formula, system, theory, remark, total cross section for ionization by electron impact at 50 eV [Å²], total cross section for ionization by electron impact at 70 eV [Å²], total cross section for ionization by electron impact at 100 eV [Å²], total cross section for ionization by electron impact at 200 eV [Å²], total cross section for ionization by electron impact at 500 eV [Å²], total cross section for ionization by electron impact at 1000 eV [Å²]
gaseous SbI2, name: antimony diiodide, binary-encounter-Bethe (BEB) theory on G0W0 levels//ωB97X-D3(BJ), not checked against measurements, 16.6, 16.0, 14.3, 10.1, 5.45, 3.18
gaseous Ru(NH2)2, name: diamidoruthenium, binary-encounter-Bethe (BEB) theory on G0W0 levels//ωB97X-D3(BJ), not checked against measurements; a ground state's spin is unsure, 13.1, 13.6, 13.2, 10.6, 6.28, 3.82